## CuCrO2 (C2/m), Sn substituting for Cr, 1 in 8
DFT (PBEsol) results
remark: doubtful: the moment doesn't fit the electron count, so bands are partly filled on this k-mesh
calculated maximum gap around the Fermi energy: 1.101 eV
calculated E_gap (HOMO-LUMO): 0.000 eV
experimental value: undoped CuCrO2 (R-3m): band gap = 3.2 eV